We ran DFT-PBEsol on N substituting for C (site 3 of 4) in Si2C (Cm) (12.5% N) and found that its density of states within about 0.4 eV of the Fermi energy is 0.178 states/eV per atom. When a neutral missing Ta atom in Ti2TaW2N5 (P3m1) (40 atoms per supercell, pure elements as reference) is calculated with r2SCAN+SOC (remark: doubtful: it includes the strain energy of another functional's geometry), the formation energy E_f is 2.3 eV. When a neutral Y-on-vanadium antisite defect in scheelite-type yttrium vanadate (I4_1/a) (24 atoms per supercell, pure elements as reference) is calculated with OFR2 (remark: doubtful: it includes the strain energy of another functional's geometry), the formation energy E_f is 3.1 eV. When Y substituting for Ca in CaTi2O4 (Cmcm) (1 in 6) is calculated with DFT-PBEsol, the energy of substitution is 0.0 eV. When a neutral As-on-B antisite (site 2 of 2) in Ga4B2As5Sb (P3m1) (36-atom cell, from the pure elements) is calculated with DFT (LDA) (remark: doubtful: it includes the strain energy of another functional's geometry), the formation energy E_f is -0.8 eV. When BaNd2CoO5 (100) (Immm) (film thickness 3.7 Å) is calculated with DFT-HSE06, the net magnetic moment μ is 1.0 μB/atom. When a neutral missing P atom in CaNi4AsP2 (P4/mmm) (32-atom supercell) is calculated with DFT-HSE06, the density of states within about 0.4 eV of the Fermi energy is 0.372 states/eV per atom. We ran WC on a neutral missing Al atom (4-fold site) in Sr2Pt4CuAl3 (P-4m2) (30 atoms per supercell, pure elements as reference) (remark: doubtful: it includes the strain energy of another functional's geometry) and found that its formation energy E_f is 2.3 eV. We ran PET-MAD-S 1.6+D3(BJ) (machine-learned potential) on Br on the S site (site 2 of 2) in Hf3TiS4Se4 (P-3m1) (1/12 substitution) and found that its energy of substitution is 0.1 eV. When Y on the Ba site (site 2 of 2) in Ba3FeSn2O9 (P-3m1) (1/9 substitution) is calculated with HISS, the total magnetic moment per cell is 13 μ_B and the highest spin moment of any atom is 4.193 μ_B. We ran DFT-PBEsol on CsCl-type neptunium monoarsenide (110) (film thickness 12.1 Å) and found that its mean NN distance is 2.934 Å, its distance between the top and bottom atomic planes of the slab is 10.05 Å and its minimum nearest-neighbour distance is 2.870 Å. When Mo on the W site in WAl5 (P6_322) (1/6 substitution) is calculated with DFT-HSE06, the density of states within about 0.4 eV of the Fermi energy is 0.157 states/eV per atom. When TiVSi (P4/nmm) is calculated with DFT-r2SCAN, the calculated band gap is 0.0 eV. When WRu2Ni (P4/mmm) is calculated with optB86b-vdW, the density of states within about 0.4 eV of the Fermi energy is 0.735 states/eV per atom. When CsRbCdNiF6 (F-43m) is calculated with DFT-r2SCAN (remark: not the ground state; doubtful: two programs disagree under PBEsol), the calculated band gap is 3.0 eV. We ran rev-vdW-DF2 on a neutral missing Se atom (site 5 of 7) in InGa7TeSe7 (P1) (32-atom supercell) and found that its average outward movement of the atoms coordinating the defect site is -0.106 Å and its maximum host-atom displacement is 0.396 Å. When a neutral Te vacancy in Rb2Li2ZrTe4 (C2) (36-atom cell, from the pure elements) is calculated with DFT (LDA) (remark: doubtful: it includes the strain energy of another functional's geometry), the formation energy E_f is 3.6 eV. We ran DFT-r2SCAN on CoNiSi4 (Pmmn) and found that its density of states within about 0.4 eV of the Fermi energy is 0.183 states/eV per atom. When Bi substituting for Si (site 4 of 7) in Si7C3 (Cm) (1 in 21) is calculated with SG4, the density of states within about 0.4 eV of the Fermi energy is 0.114 states/eV per atom. We ran DFT-PBEsol on a neutral missing Rh atom (next to 3 Ga and 6 U) in URhGa (P-62m) (27-atom supercell) and found that its average outward movement of the atoms coordinating the defect site is -0.199 Å and its maximum host-atom displacement is 0.703 Å. When InGaS2 (010) (C2/c) (film thickness 11.9 Å) is calculated with DFT-PBEsol, the ionisation energy is 5.6 eV. When a neutral missing Ti atom in TiMo7 (R-3m) (32-atom supercell) is calculated with DFT-r2SCAN, the density of states within about 0.4 eV of the Fermi energy is 0.634 states/eV per atom. We ran HSE06+D3 on a nanosheet of TiS2I2 (P-1) (1L) and found that its CBM depth below vacuum is 4.6 eV. When Nb2Ir9Rh (P4/mmm) is calculated with PET-OMat-S (machine-learned potential), the G_H is 188.9 GPa, the isotropic Young's modulus in the Voigt–Reuss–Hill (VRH) scheme is 470.1 GPa, the C11 is 490.6 GPa, the C12 is 212.9 GPa, the C13 is 212.8 GPa and the C33 is 498.2 GPa. When the (100) surface of NbPt2Pd6 (C2/m) (11.1 Å film) is calculated with HSE12s, the work function Φ is 4.7 eV. We ran optB88-vdW on WIr5Al4 (P4/mmm) and found that its density of states within about 0.2 eV of the Fermi energy is 0.255 states/eV per atom. When a neutral Fe-on-Al antisite (site 2 of 2) in LaFeAl2O6 (R3) (40-atom cell) is calculated with optB88-vdW (remark: not the ground state), the total magnetic moment per cell is 21 μ_B and the highest spin moment of any atom is 3.912 μ_B. We ran optPBE-vdW on Nb3Ru5B2 (P4/mbm) and found that its density of states within about 0.4 eV of the Fermi energy is 0.332 states/eV per atom. When Zr5CN4 (010) (Immm) (film thickness 6.9 Å) is calculated with DFT-HSE06, the calculated band gap is 0.0 eV. When FeCo5Al6 (010) (Cmmm) (film thickness 6.0 Å) is calculated with EAM (force field), the E_surf is 1.4 J/m^2. We ran HSE12 on TiAgAl2 (100) (I-4m2) (film thickness 9.7 Å) and found that its calculated band gap is 0.0 eV. When SnGeSi4N8 (Pm) is calculated with DFT-r2SCAN, the average bond length from Sn to its 4 closest atoms is 1.977 Å and the average bond length from Ge to its 4 closest atoms is 1.844 Å.